1. LiVO3 in R3c: r2SCAN static dielectric constant 19.2 [experiment: LiVO3 (C2/c): static permittivity 20 (single crystal, along Z)]
2. orthorhombic Sc₄MgB₆ in No. 65, spin-orbit: if heavy: r2SCAN phonon-limited resistivity at 300 K along the best direction in r2SCAN, with any correction for spin-orbit coupling 16.10 μΩ cm, ratio of the highest to the lowest resistivity by direction in r2SCAN, with any correction for spin-orbit coupling 8.29, phonon-limited resistivity at 77 K by Ziman's formula 1.30 μΩ cm, rise of the phonon-limited resistivity with temperature at 300 K in r2SCAN, with any correction for spin-orbit coupling 0.497 % per K, Drude lifetime of the electrons at 300 K in r2SCAN, with any correction for spin-orbit coupling 15.2 fs, plasma energy in r2SCAN, with any correction for spin-orbit coupling 3.57 eV
3. cubic Cu₃Au₃Nb₂Se₈ in No. 215: Boltzmann equation in r2SCAN share of the lattice thermal conductivity that is tunnelling between modes at 300 K by the Boltzmann equation in r2SCAN 17.60 %, ratio of the best direction's lattice thermal conductivity to the worst's at 300 K by the Boltzmann equation in r2SCAN 1.00, lattice thermal conductivity in its worst direction at 300 K by the Boltzmann equation in r2SCAN 0.67 W/(m K), mean width of the phonons, as a share of their frequency, at 300 K by the Boltzmann equation in r2SCAN 5.66 %, mean lattice thermal conductivity at 300 K by the Boltzmann equation in r2SCAN 0.67 W/(m K)
4. triclinic Cu₂Ti₃Nb₂O₁₂ in No. 2: HSE06 net magnetic moment 0.00 μB per atom